First-principles data

In the lab, HgSe (F-43m) shows an ionisation energy of 5.8 eV (photoelectric threshold). The (100) facet of HgSe in Pmn2_1, #31 (7.9 Å slab) was studied in r²SCAN (remark: doubtful: a label or description may not fit the structure that was computed), where its valence band maximum below the vacuum level equals 5.24 eV.
Within HSE06, the (001) facet of LaO4Ta in I4_1/a, #88 (8.6 Å slab) is found to have a valence band maximum below the vacuum level of 7.83 eV.